Simulation summary

Compound; Space group; Functional; Result
K2TaBr6; Fm-3m; DFT-r2SCAN; bulk modulus 15 GPa
Pd3Al; I4/mmm; PET-MAD-S 1.6 (machine-learned potential); volume 14.5 Å³ per atom